First-principles data

EAM (force field) run on TiFe2Co5 (I4/mmm, tetragonal) finished: cell volume per atom = 12 Å³/atom
r²SCAN+SOC run on Hf4TiW (Amm2, orthorhombic) finished: cell volume per atom = 20 Å³/atom
PBEsol run on MoWS3 (Pm, monoclinic) finished: cell volume per atom = 16 Å³/atom
r2SCAN run on MgAs2O6 (P-31m) finished: cell volume per atom = 10 Å³/atom
r2SCAN run on Co2Ni3Cu2 (I4mm, tetragonal) finished: cell volume per atom = 11 Å³/atom
HSE06 run on InGa2P2Sb (Cm, monoclinic) finished: cell volume per atom = 25 Å³/atom
PET-OMat-S+D3(BJ) (machine-learned potential) run on InGa3Se3S (Pm) finished: cell volume per atom = 25 Å³/atom
SCAN run on Sr3Zr2PbO9 (P-3m1, trigonal) finished: cell volume per atom = 15 Å³/atom
PET-OMat-S (machine-learned potential) run on ScPdCu2Ni2 (Imm2, orthorhombic) finished: cell volume per atom = 13 Å³/atom
rVV10 run on NbTi2Mo2S10 (Cm, monoclinic) finished: cell volume per atom = 19 Å³/atom
PBEsol run on Pb2SnS3 (Immm, orthorhombic) finished: cell volume per atom = 25 Å³/atom
HSE06 run on MgCd2STe2 (Imm2, orthorhombic) finished: cell volume per atom = 31 Å³/atom